Computed values

We ran optB88-vdW//r2SCAN+rVV10 on the reaction O-H* + RuCpEt(CO)2 → O-RuEt(CO)2* + CpH (RuCpEt(CO)2 = dicarbonyl(cyclopentadienyl)(ethyl)ruthenium) at a full inhibitor layer of bis(dimethylamino)dimethylsilane (bound by SiMe2(NMe2)2 + H* → SiC4H12N* + C2H7N; 2.1 per nm²) on OH-terminated amorphous SiO₂ (4.1 OH nm⁻²) (1.45 nm² cell) (remark: not checked against measurements; one patch of a glass that a learned potential made; the slab has a lower form) and found that its reaction energy (from the separated reactants to the adsorbed products) is 1.28 eV. We ran r2SCAN+rVV10 on MoF6 adsorbed on bare noncrystalline HfO₂ (1.19 nm² cell) (remark: a lower, reacted state exists; includes a rearrangement of the surface; one patch of a glass that a learned potential made) and found that its molecular adsorption energy (negative if bound) is -3.09 eV. We ran r2SCAN+rVV10 on the reaction Ir(acac)3 → C15H20IrO6* + H* (by C-H scission; Ir(acac)3 = tris(acetylacetonato)iridium) on bare Ru(0001) slab (1.57 nm² cell) (remark: this method missed its lab check on barriers) and found that its transition-state energy (relative to the separated reactants) is -3.26 eV. When the reaction Mn(EtCp)2 → Mn(EtCp)* + EtCp* (Mn(EtCp)2 = bis(ethylcyclopentadienyl)manganese) on clean TiN(100) surface (1.16 nm² cell) is calculated with r2SCAN+rVV10 (remark: a structure isn't fully relaxed; crowded by its periodic images), the Bader charge of the reacting Mn atom at the transition state is 0.86 e. We ran transition-state theory on optB88-vdW//r2SCAN+rVV10 on the reaction HfCl4 → HfCl3* + Cl* at a full inhibitor layer of butanethiol (bound by BuSH → C4H9S* + ½ H2; 6.1 per nm²), less one molecule per cell, on bare W(110) slab (1.48 nm² cell, gas at 10 Pa) (remark: not checked against measurements; from a constrained structure, not a true saddle; the inhibitors move aside, over an unknown barrier; the reference layer relaxed to a lower form; the top may be a constrained point on the way into the layer; the top of the way in, as none of the reaction's own was located; with estimated vibrations) and found that its log10 of the rate constant of the reaction from the adsorbed state in s⁻¹ (250 °C) is 1.9. We ran transition-state theory on rev-vdW-DF2//r2SCAN+rVV10 on the reaction C4H3S* + H2O → thiophene + OH* at a full inhibitor layer of thiophene (bound by thiophene → C4H3S* + ½ H2; 4.7 per nm²) on bare Cu(111) slab (1.48 nm² cell, gas at 10 Pa) (remark: r2SCAN+rVV10 missed its lab check on layers' densities and losses; a higher saddle may lie on the way; includes a rearrangement of the surface; other bonds change too; the reference surface relaxed to a lower form; the surface rearranged as it relaxed) and found that its Arrhenius activation energy of the reaction from the adsorbed state (250 °C) is 0.80 eV and its log10 of the rate constant of the reaction from the adsorbed state in s⁻¹ (250 °C) is 3.4.